{"compound": "GeHg3S2Se2", "space_group": "#65", "method": "RPA@r²SCAN", "ΔE_f [eV per atom]": -0.11}
{"compound": "Ga2Se3S2", "space_group": "Cm", "method": "PBEsol+D3", "remark": "doubtful: it includes the strain energy of another functional's geometry", "ΔE_f [eV per atom]": -0.44}
{"compound": "Ag2Se2Sr", "space_group": "#15", "method": "HSE06", "ΔE_f [eV per atom]": -0.96}
{"compound": "C2CdFeO6", "space_group": "#148", "system": "spins ferromagnetic", "method": "r2SCAN", "ΔE_f [eV per atom]": -1.47}
{"compound": "Al8RhTa2Ti", "space_group": "#25", "method": "PET-OMat-S (machine-learned potential)", "ΔE_f [eV per atom]": -0.38}
{"compound": "Ba4Te10Zr3", "space_group": "#139", "method": "MACE-MPA-0 (machine-learned potential)", "ΔE_f [eV per atom]": -1.22}
{"compound": "BaLi4P2", "space_group": "#166", "method": "HSE06", "ΔE_f [eV per atom]": -0.90}
{"compound": "Br2ITl", "space_group": "#194", "method": "HSE06", "ΔE_f [eV per atom]": -0.59}
{"compound": "Ge3Si5", "space_group": "#42", "method": "vdW-DF3-opt1", "remark": "doubtful: it includes the strain energy of another functional's geometry", "ΔE_f [eV per atom]": 0.01}
{"compound": "GeHf3Si3Zr", "space_group": "#6", "method": "revTPSS", "remark": "doubtful: it includes the strain energy of another functional's geometry", "ΔE_f [eV per atom]": -0.93}
{"compound": "Cd5Se3Te2", "space_group": "#166", "method": "PBEsol", "ΔE_f [eV per atom]": -0.37}
{"compound": "F6KRh", "space_group": "#148", "method": "PBEsol", "ΔE_f [eV per atom]": -1.83}
{"compound": "AlAu3Si4Sr2", "space_group": "#115", "method": "SevenNet-l3i5 (machine-learned potential)", "ΔE_f [eV per atom]": -0.50}
{"compound": "Cu2GeHgS2Te2", "space_group": "#42", "method": "SG4", "ΔE_f [eV per atom]": -0.13}
{"compound": "InS3Sb", "space_group": "#36", "method": "rev-vdW-DF2", "ΔE_f [eV per atom]": -0.49}
{"compound": "Sn3Te8Zr", "space_group": "#8", "method": "r²SCAN-L", "remark": "doubtful: it includes the strain energy of another functional's geometry", "ΔE_f [eV per atom]": -0.34}
{"compound": "Nb4Mn2Ir4NiPtAl4", "space_group": "I-42m", "method": "PBEsol", "ΔE_f [eV per atom]": -0.55}
{"compound": "Ni2Si4TiW", "space_group": "#10", "method": "PET-OMat-S (machine-learned potential)", "ΔE_f [eV per atom]": -0.33}
{"compound": "TaNbBiO7F", "space_group": "Amm2", "method": "SevenNet-l3i5 (machine-learned potential)", "ΔE_f [eV per atom]": -2.08}
{"compound": "C2In2Sc3Zr", "space_group": "#164", "method": "PBEsol", "ΔE_f [eV per atom]": -0.64}
{"compound": "CrFe2Si3", "space_group": "Cmmm", "method": "vdW-DF2", "remark": "doubtful: it includes the strain energy of another functional's geometry", "ΔE_f [eV per atom]": 0.10}
{"compound": "Al2C2CrNb3", "space_group": "#156", "method": "MS0", "ΔE_f [eV per atom]": -0.35}
{"compound": "Hg4Te2SSe", "space_group": "Cm", "method": "r2SCAN", "ΔE_f [eV per atom]": -0.18}
{"compound": "C3ScTl3", "space_group": "#194", "method": "PBEsol", "ΔE_f [eV per atom]": 1.03}
{"compound": "Ge2Ir5Ni2Si2", "space_group": "#156", "method": "PBEsol", "ΔE_f [eV per atom]": -0.27}
{"compound": "Ta3W2", "space_group": "I4/mmm", "method": "BLYP", "ΔE_f [eV per atom]": -0.09}
{"compound": "HfSe4Sn", "space_group": "#44", "method": "MS0", "remark": "doubtful: it includes the strain energy of another functional's geometry", "ΔE_f [eV per atom]": -0.79}
{"compound": "Ag6CsRbSe4", "space_group": "#8", "method": "MS0", "remark": "doubtful: it includes the strain energy of another functional's geometry", "ΔE_f [eV per atom]": -0.44}
{"compound": "BiCsHIn", "space_group": "#156", "method": "vdW-DF-cx", "remark": "doubtful: it includes the strain energy of another functional's geometry", "ΔE_f [eV per atom]": -0.35}
{"compound": "Pb6Hg2TeSSe6", "space_group": "I4mm", "method": "PBEsol", "ΔE_f [eV per atom]": -0.37}
{"compound": "PtPdGeSi", "space_group": "P4mm", "method": "RPA@r²SCAN", "ΔE_f [eV per atom]": -0.41}
{"compound": "Ag8P2Sb", "space_group": "#12", "method": "optPBE-vdW", "ΔE_f [eV per atom]": 0.14}